First-principles data

* K3InBr4 in I4/mmm, tetragonal, +2.4% biaxial strain in the (001) plane: evGW@r²SCAN computed lowest direct bandgap 5.005 eV
* CaAuO2 in C2/m, monoclinic: HSE computed lowest direct bandgap 2.477 eV